Relaxed structures from a DFT study of these cases, among others:
- a bilayer of GaSe-type GaInS2 (S-In-Ga-S from the bottom) on SnSe2 in AbC AbbA stacking; sites lettered from the bottom, anions in capitals, strained to a common lattice
- a bilayer of GaSe-type GaInS2 (S-In-Ga-S from the bottom) on SnSe2 in AbC BccB stacking; sites lettered from the bottom, anions in capitals, strained to a common lattice
- a bilayer of GaSe-type GaInS2 (S-In-Ga-S from the bottom) on SnSe2 midway between AbC AbbA and AbC BccB stacking; sites lettered from the bottom, anions in capitals, strained to a common lattice
- a bilayer of GaSe-type GaInS2 (S-In-Ga-S from the bottom) on SnSe2 in AbC CaaC stacking; sites lettered from the bottom, anions in capitals, strained to a common lattice
- a bilayer of GaSe-type GaInS2 (S-In-Ga-S from the bottom) on SnSe2 sliding from AbC AbbA to AbC BccB stacking; sites lettered from the bottom, anions in capitals, strained to a common lattice
- a bilayer of GaSe-type GaInS2 (S-In-Ga-S from the bottom) on SnSe2 with its upper layer shifted 1/6 of the cell's long diagonal from AbC CaaC stacking; sites lettered from the bottom, anions in capitals, strained to a common lattice
- a bilayer of GaSe-type GaInS2 (S-In-Ga-S from the bottom) on SnSe2 with its upper layer shifted 5/12 of the cell's long diagonal from AbC CaaC stacking; sites lettered from the bottom, anions in capitals, strained to a common lattice
- a bilayer of GaSe-type GaInS2 (S-In-Ga-S from the bottom) on SnSe2 with its upper layer shifted 7/12 of the cell's long diagonal from AbC CaaC stacking; sites lettered from the bottom, anions in capitals, strained to a common lattice

They can include metastable forms, forms that only their symmetry keeps from distorting, and reference structures, such as a clean host or a free molecule. Many lattices were held, and may come from another functional.

A free-standing sheet (1 Ga, 1 In, 2 S, 2 Se and 1 Sn atoms), relaxed in r2SCAN+rVV10:
7
Lattice="3.2554 -1.8795 0 3.2554 1.8795 0 0 0 26" pbc="T T F"
Se 0 0 7.061
Sn 2.17 0 8.659
Se 4.341 0 10.259
S 4.341 0 14.059
In 0 0 15.295
Ga 0 0 17.915
S 4.341 0 18.916

A free-standing sheet (1 Ga, 1 In, 2 S, 2 Se and 1 Sn atoms), relaxed in r2SCAN+rVV10 with the layers' lateral shift held:
7
Lattice="3.2554 -1.8795 0 3.2554 1.8795 0 0 0 26" pbc="T T F"
Se 0.007 0 7.213
Sn 2.174 0 8.811
Se 4.33 0 10.411
S 5.441 0 13.925
In 1.096 0 15.16
Ga 1.072 0 17.781
S 5.412 0 18.782

A free-standing sheet (1 Ga, 1 In, 2 S, 2 Se and 1 Sn atoms), relaxed in r2SCAN+rVV10:
7
Lattice="3.2554 -1.8795 0 3.2554 1.8795 0 0 0 26" pbc="T T F"
Se 0 0 7.401
Sn 2.17 0 8.999
Se 4.341 0 10.598
S 0 0 13.715
In 2.17 0 14.95
Ga 2.17 0 17.571
S 0 0 18.572

A free-standing sheet (1 Ga, 1 In, 2 S, 2 Se and 1 Sn atoms), relaxed in r2SCAN+rVV10 with the layers' lateral shift held:
7
Lattice="3.2554 -1.8795 0 3.2554 1.8795 0 0 0 26" pbc="T T F"
Se 6.506 0 7.371
Sn 2.168 0 8.969
Se 4.349 0 10.568
S 0.537 0 13.756
In 2.709 0 14.992
Ga 2.718 0 17.612
S 0.547 0 18.613

A free-standing sheet (1 Ga, 1 In, 2 S, 2 Se and 1 Sn atoms), relaxed in r2SCAN+rVV10 with the layers' lateral shift held:
7
Lattice="3.2554 -1.8795 0 3.2554 1.8795 0 0 0 26" pbc="T T F"
Se 6.508 0 7.34
Sn 2.169 0 8.938
Se 4.345 0 10.537
S 1.087 0 13.785
In 3.259 0 15.021
Ga 3.253 0 17.641
S 1.082 0 18.642

A free-standing sheet (1 Ga, 1 In, 2 S, 2 Se and 1 Sn atoms), relaxed in r2SCAN+rVV10 with the layers' lateral shift held:
7
Lattice="3.2554 -1.8795 0 3.2554 1.8795 0 0 0 26" pbc="T T F"
Se 0 0 7.364
Sn 2.171 0 8.962
Se 4.34 0 10.56
S 1.637 0 13.762
In 3.806 0 14.997
Ga 3.789 0 17.617
S 1.619 0 18.618

A free-standing sheet (1 Ga, 1 In, 2 S, 2 Se and 1 Sn atoms), relaxed in r2SCAN+rVV10:
7
Lattice="3.2554 -1.8795 0 3.2554 1.8795 0 0 0 26" pbc="T T F"
Se 0 0 7.386
Sn 2.17 0 8.984
Se 4.341 0 10.582
S 2.17 0 13.727
In 4.341 0 14.962
Ga 4.341 0 17.582
S 2.17 0 18.583

A free-standing sheet (1 Ga, 1 In, 2 S, 2 Se and 1 Sn atoms), relaxed in r2SCAN+rVV10 with the layers' lateral shift held:
7
Lattice="3.2554 -1.8795 0 3.2554 1.8795 0 0 0 26" pbc="T T F"
Se 6.506 0 7.213
Sn 2.167 0 8.812
Se 4.349 0 10.411
S 3.234 0 13.925
In 5.408 0 15.16
Ga 5.446 0 17.78
S 3.275 0 18.781

A free-standing sheet (1 Ga, 1 In, 2 S, 2 Se and 1 Sn atoms), relaxed in rev-vdW-DF2:
7
Lattice="3.2762 -1.8915 0 3.2762 1.8915 0 0 0 26" pbc="T T F"
Se 0 0 7.067
Sn 2.184 0 8.689
Se 4.368 0 10.314
S 4.368 0 14.017
In 0 0 15.269
Ga 0 0 17.905
S 4.368 0 18.924

A free-standing sheet (1 Ga, 1 In, 2 S, 2 Se and 1 Sn atoms), relaxed in rev-vdW-DF2 with the layers' lateral shift held:
7
Lattice="3.2762 -1.8915 0 3.2762 1.8915 0 0 0 26" pbc="T T F"
Se 0.01 0 7.226
Sn 2.189 0 8.848
Se 4.353 0 10.473
S 5.481 0 13.877
In 1.108 0 15.129
Ga 1.074 0 17.766
S 5.442 0 18.784

A free-standing sheet (1 Ga, 1 In, 2 S, 2 Se and 1 Sn atoms), relaxed in rev-vdW-DF2:
7
Lattice="3.2762 -1.8915 0 3.2762 1.8915 0 0 0 26" pbc="T T F"
Se 0 0 7.426
Sn 2.184 0 9.048
Se 4.368 0 10.672
S 0 0 13.656
In 2.184 0 14.91
Ga 2.184 0 17.547
S 0 0 18.565

A free-standing sheet (1 Ga, 1 In, 2 S, 2 Se and 1 Sn atoms), relaxed in rev-vdW-DF2 with the layers' lateral shift held:
7
Lattice="3.2762 -1.8915 0 3.2762 1.8915 0 0 0 26" pbc="T T F"
Se 6.545 0 7.386
Sn 2.181 0 9.008
Se 4.379 0 10.633
S 0.538 0 13.704
In 2.726 0 14.958
Ga 2.736 0 17.595
S 0.552 0 18.613

A free-standing sheet (1 Ga, 1 In, 2 S, 2 Se and 1 Sn atoms), relaxed in rev-vdW-DF2 with the layers' lateral shift held:
7
Lattice="3.2762 -1.8915 0 3.2762 1.8915 0 0 0 26" pbc="T T F"
Se 6.547 0 7.355
Sn 2.182 0 8.976
Se 4.375 0 10.601
S 1.095 0 13.735
In 3.28 0 14.988
Ga 3.273 0 17.624
S 1.089 0 18.642

A free-standing sheet (1 Ga, 1 In, 2 S, 2 Se and 1 Sn atoms), relaxed in rev-vdW-DF2 with the layers' lateral shift held:
7
Lattice="3.2762 -1.8915 0 3.2762 1.8915 0 0 0 26" pbc="T T F"
Se -0.001 0 7.37
Sn 2.184 0 8.991
Se 4.369 0 10.615
S 1.649 0 13.718
In 3.832 0 14.971
Ga 3.811 0 17.607
S 1.627 0 18.625

A free-standing sheet (1 Ga, 1 In, 2 S, 2 Se and 1 Sn atoms), relaxed in rev-vdW-DF2:
7
Lattice="3.2762 -1.8915 0 3.2762 1.8915 0 0 0 26" pbc="T T F"
Se 0 0 7.385
Sn 2.184 0 9.006
Se 4.368 0 10.629
S 2.184 0 13.689
In 4.368 0 14.941
Ga 4.368 0 17.577
S 2.184 0 18.595

A free-standing sheet (1 Ga, 1 In, 2 S, 2 Se and 1 Sn atoms), relaxed in rev-vdW-DF2 with the layers' lateral shift held:
7
Lattice="3.2762 -1.8915 0 3.2762 1.8915 0 0 0 26" pbc="T T F"
Se 6.546 0 7.212
Sn 2.18 0 8.834
Se 4.378 0 10.459
S 3.255 0 13.887
In 5.443 0 15.14
Ga 5.48 0 17.776
S 3.295 0 18.794

A free-standing sheet (1 Ga, 1 In, 2 S, 2 Se and 1 Sn atoms), relaxed in optB86b-vdW:
7
Lattice="3.2683 -1.887 0 3.2683 1.887 0 0 0 26" pbc="T T F"
Se 0 0 7.069
Sn 2.179 0 8.692
Se 4.358 0 10.318
S 4.358 0 14.014
In 0 0 15.271
Ga 0 0 17.902
S 4.358 0 18.923

A free-standing sheet (1 Ga, 1 In, 2 S, 2 Se and 1 Sn atoms), relaxed in optB86b-vdW with the layers' lateral shift held:
7
Lattice="3.2683 -1.887 0 3.2683 1.887 0 0 0 26" pbc="T T F"
Se 0.01 0 7.223
Sn 2.184 0 8.846
Se 4.343 0 10.472
S 5.468 0 13.878
In 1.106 0 15.134
Ga 1.071 0 17.766
S 5.429 0 18.786

A free-standing sheet (1 Ga, 1 In, 2 S, 2 Se and 1 Sn atoms), relaxed in optB86b-vdW:
7
Lattice="3.2683 -1.887 0 3.2683 1.887 0 0 0 26" pbc="T T F"
Se 0 0 7.418
Sn 2.179 0 9.041
Se 4.358 0 10.666
S 0 0 13.662
In 2.179 0 14.919
Ga 2.179 0 17.551
S 0 0 18.571

A free-standing sheet (1 Ga, 1 In, 2 S, 2 Se and 1 Sn atoms), relaxed in optB86b-vdW with the layers' lateral shift held:
7
Lattice="3.2683 -1.887 0 3.2683 1.887 0 0 0 26" pbc="T T F"
Se 6.53 0 7.381
Sn 2.176 0 9.004
Se 4.368 0 10.63
S 0.537 0 13.707
In 2.719 0 14.965
Ga 2.73 0 17.597
S 0.551 0 18.617

A free-standing sheet (1 Ga, 1 In, 2 S, 2 Se and 1 Sn atoms), relaxed in optB86b-vdW with the layers' lateral shift held:
7
Lattice="3.2683 -1.887 0 3.2683 1.887 0 0 0 26" pbc="T T F"
Se 6.532 0 7.349
Sn 2.177 0 8.972
Se 4.364 0 10.597
S 1.092 0 13.738
In 3.273 0 14.995
Ga 3.265 0 17.626
S 1.086 0 18.647

A free-standing sheet (1 Ga, 1 In, 2 S, 2 Se and 1 Sn atoms), relaxed in optB86b-vdW with the layers' lateral shift held:
7
Lattice="3.2683 -1.887 0 3.2683 1.887 0 0 0 26" pbc="T T F"
Se 0 0 7.364
Sn 2.179 0 8.986
Se 4.358 0 10.611
S 1.645 0 13.722
In 3.823 0 14.978
Ga 3.803 0 17.61
S 1.624 0 18.63

A free-standing sheet (1 Ga, 1 In, 2 S, 2 Se and 1 Sn atoms), relaxed in optB86b-vdW:
7
Lattice="3.2683 -1.887 0 3.2683 1.887 0 0 0 26" pbc="T T F"
Se 0 0 7.383
Sn 2.179 0 9.005
Se 4.358 0 10.629
S 2.179 0 13.689
In 4.358 0 14.946
Ga 4.358 0 17.577
S 2.179 0 18.598

A free-standing sheet (1 Ga, 1 In, 2 S, 2 Se and 1 Sn atoms), relaxed in optB86b-vdW with the layers' lateral shift held:
7
Lattice="3.2683 -1.887 0 3.2683 1.887 0 0 0 26" pbc="T T F"
Se 6.53 0 7.214
Sn 2.175 0 8.837
Se 4.368 0 10.462
S 3.246 0 13.884
In 5.429 0 15.141
Ga 5.468 0 17.772
S 3.289 0 18.793

A free-standing sheet (1 Ga, 1 In, 2 S, 2 Se and 1 Sn atoms), relaxed in LDA:
7
Lattice="3.2147 -1.856 0 3.2147 1.856 0 0 0 26" pbc="T T F"
Se 0 0 7.158
Sn 2.143 0 8.761
Se 4.286 0 10.367
S 4.286 0 14.012
In 0 0 15.254
Ga 0 0 17.837
S 4.286 0 18.841

A free-standing sheet (1 Ga, 1 In, 2 S, 2 Se and 1 Sn atoms), relaxed in LDA with the layers' lateral shift held:
7
Lattice="3.2147 -1.856 0 3.2147 1.856 0 0 0 26" pbc="T T F"
Se 0.007 0 7.322
Sn 2.147 0 8.925
Se 4.276 0 10.532
S 5.371 0 13.868
In 1.082 0 15.11
Ga 1.06 0 17.694
S 5.346 0 18.698

A free-standing sheet (1 Ga, 1 In, 2 S, 2 Se and 1 Sn atoms), relaxed in LDA:
7
Lattice="3.2147 -1.856 0 3.2147 1.856 0 0 0 26" pbc="T T F"
Se 0 0 7.563
Sn 2.143 0 9.166
Se 4.286 0 10.773
S 0 0 13.618
In 2.143 0 14.863
Ga 2.143 0 17.448
S 0 0 18.451

A free-standing sheet (1 Ga, 1 In, 2 S, 2 Se and 1 Sn atoms), relaxed in LDA with the layers' lateral shift held:
7
Lattice="3.2147 -1.856 0 3.2147 1.856 0 0 0 26" pbc="T T F"
Se 6.421 0 7.522
Sn 2.14 0 9.125
Se 4.298 0 10.732
S 0.53 0 13.667
In 2.676 0 14.912
Ga 2.683 0 17.496
S 0.54 0 18.5

A free-standing sheet (1 Ga, 1 In, 2 S, 2 Se and 1 Sn atoms), relaxed in LDA with the layers' lateral shift held:
7
Lattice="3.2147 -1.856 0 3.2147 1.856 0 0 0 26" pbc="T T F"
Se 6.424 0 7.48
Sn 2.141 0 9.083
Se 4.294 0 10.69
S 1.075 0 13.705
In 3.219 0 14.949
Ga 3.21 0 17.533
S 1.068 0 18.536

A free-standing sheet (1 Ga, 1 In, 2 S, 2 Se and 1 Sn atoms), relaxed in LDA with the layers' lateral shift held:
7
Lattice="3.2147 -1.856 0 3.2147 1.856 0 0 0 26" pbc="T T F"
Se 6.428 0 7.5
Sn 2.143 0 9.101
Se 4.287 0 10.708
S 1.618 0 13.686
In 3.76 0 14.929
Ga 3.741 0 17.513
S 1.598 0 18.516

A free-standing sheet (1 Ga, 1 In, 2 S, 2 Se and 1 Sn atoms), relaxed in LDA:
7
Lattice="3.2147 -1.856 0 3.2147 1.856 0 0 0 26" pbc="T T F"
Se 0 0 7.529
Sn 2.143 0 9.13
Se 4.286 0 10.737
S 2.143 0 13.646
In 4.286 0 14.89
Ga 4.286 0 17.474
S 2.143 0 18.477

A free-standing sheet (1 Ga, 1 In, 2 S, 2 Se and 1 Sn atoms), relaxed in LDA with the layers' lateral shift held:
7
Lattice="3.2147 -1.856 0 3.2147 1.856 0 0 0 26" pbc="T T F"
Se 6.425 0 7.316
Sn 2.14 0 8.918
Se 4.293 0 10.525
S 3.199 0 13.873
In 5.345 0 15.115
Ga 5.372 0 17.699
S 3.229 0 18.703

A free-standing sheet (1 Ga, 1 In, 2 S, 2 Se and 1 Sn atoms), relaxed in r2SCAN+rVV10 with the layers' lateral shift held:
7
Lattice="3.2554 -1.8795 0 3.2554 1.8795 0 0 0 26" pbc="T T F"
Se 3.253 1.872 7.287
Sn 2.169 -0.004 8.885
Se 4.344 0.011 10.485
S 1.089 0.453 13.841
In 3.261 0.457 15.076
Ga 3.25 0.485 17.696
S 1.081 0.485 18.697
